DFT results

r²SCAN gives NbHf4ScSi4 (space group P4/m) a volume of 17.7 Å^3/atom.